Computed values

Ga on Hf's site near the interface of amorphous HfO2 on amorphous In3GaZn2O8, 1.2 Å into the amorphous HfO2 from interface 2, at a site bonded to 6 O
functional: HISS
remark: one site in one model; a metastable level in HSE06; involves a charge at which the stack's own anions bond to each other; the same calculation in HSE06 missed its lab check
transition level above valence band of amorphous In3GaZn2O8 (+1/0): 2.75 eV

near-interfacial V_O defect with one N atom added, a-Al₂O₃ on a-In₃GaZn₂O₈, 2.6 Å into the amorphous In3GaZn2O8 from interface 1
functional: HSE06
remark: one site in one model; the glass itself may hold the carrier; the defect moves or rebonds away from this site; includes a wider rearrangement of the stack; an unsure charge correction; this method missed its lab check
transition level above valence band of amorphous In3GaZn2O8 (+5/+4): 1.69 eV